Calculated properties

Compound; Space group; Case; Method; Heat of solution of sulfur on the nitrogen sublattice [eV]; Enthalpy of solution of S substituting for N at the solubility limit [eV]; S_N defect relaxation volume ΔV_rel [Å3]
Ti2SiN; P63/mmc, no. 194; dilute S solute; r2SCAN meta-GGA; 0.23; 2.33; 11.5